First-principles data

At the r2SCAN+rVV10 level, monoclinic Rb$_{2}$Np$_{2}$TiS$_{6}$ (#12) shows a mean atomic volume of 27.9 Å³ per atom.
According to r2SCAN, hexagonal Sc$_{5}$Sn$_{3}$S (#193) has an electric field gradient V$_{zz}$ at Sn of 12.5 ×10²¹ V/m², a tin electric field gradient (EFG) asymmetry parameter of 0.23, an electric field gradient V$_{zz}$ at S of -2.20 ×10²¹ V/m², a sulfur electric field gradient (EFG) asymmetry parameter of 0.00, a magnitude of e²qQ/h at the S site of 3.69 MHz and a highest nuclear quadrupole resonance frequency of sulfur of 1.85 MHz.